Computed values

LaZrPt2Ge2 [P-3m1], lattice parameters set to LaZrNi2Ge2 values by vdW-DF2 => density of states within about 0.2 eV of the Fermi energy 0.563 states/eV per atom
Mg4PtRh [Cmmm] by WC (remark: doubtful: it includes the strain energy of another functional's geometry) => formation energy per atom -0.5 eV atom⁻¹
Rb2TiBrCl5 [I4mm] by PBEsol => volume 28 A^3/atom
UPt2Sn [P63/mmc], (0001) biaxial strain, ε∥ = +2.4%, ε⊥ = 0 by WC => net spin moment 0.4 μB per atom
Pd5PbP [P4/mmm] by r2SCAN => formation energy per atom -0.4 eV atom⁻¹
Ta3TiC2Ge2 [P3m1] by r²SCAN+SOC => density of states within about 0.2 eV of the Fermi energy 0.414 states/eV per atom
MnFe [P-6m2], P-6m2 ordering, 64% unlike pairs by PBEsol (remark: doubtful) => formation energy per atom 0.0 eV atom⁻¹
In4Al2N3As3 [P3m1] by TM => density of states within about 0.4 eV of the Fermi energy 0.129 states/eV per atom
LaTaO4 [Cmc21], +2.25% shear, axes [001] and [100] by HLE17 => calculated bandgap energy 2.9 eV
MnNb2O6 [P42/mnm] by r²SCAN+rVV10 => maximum local spin moment 4.219 μ_B
Pd3Zn2In [P4/mmm] by LDA => calculated bandgap energy 0.0 eV
NbGe [Immm], +1.5% uniaxial deformation along [100] by r2SCAN => longest Ge bond length in the first coordination shell 2.708 Å, mean lateral strain ε_lat -0.310 %